DFT results

α-SnO (P4/nmm), K on Sn's site by DFT-HSE06 → nearest-neighbour K–O distance, charge state -1 2.59 angstrom, K off-site displacement, q = -1 0.30 angstrom
hafnium dioxide (Pca2_1), K at the Hf position by DD-RSH-CAM → nearest-neighbour K–O distance, charge state -2 2.29 angstrom, K off-site displacement, q = -2 0.16 angstrom, nearest-neighbour K–O distance, charge state -3 2.28 angstrom, K off-site displacement, q = -3 0.09 angstrom
alpha-Al2O3 (R-3c), interstitial K by DD-RSH-CAM → nearest-neighbour K–O distance, charge state +1 2.17 angstrom, nearest-neighbour K–O distance, charge state 0 2.21 angstrom
low quartz (silicon dioxide), K at the Si position by DFT-r2SCAN (remark: this charge state isn't settled) → nearest-neighbour K–O distance, charge state +2 2.54 angstrom, K off-site displacement, q = +2 1.97 angstrom, nearest-neighbour K–O distance, charge state 0 2.43 angstrom, K off-site displacement, q = 0 1.77 angstrom, nearest-neighbour K–O distance, charge state -1 2.36 angstrom, K off-site displacement, q = -1 1.76 angstrom
ZrO2 (Pca21), K on Zr's site by DFT-HSE06 (remark: this charge state isn't settled) → nearest-neighbour K–O distance, charge state -3 2.31 angstrom, K off-site displacement, q = -3 0.09 angstrom
B-tantalum(V) oxide, K at the Ta position by DFT-HSE06 (remark: this charge state isn't settled) → nearest-neighbour K–O distance, charge state -4 2.30 angstrom, K off-site displacement, q = -4 0.11 angstrom
dicopper oxide (Pn-3m), K at the Cu position by DFT-HSE06 → nearest-neighbour K–O distance, charge state 0 2.38 angstrom, K off-site displacement, q = 0 0.08 angstrom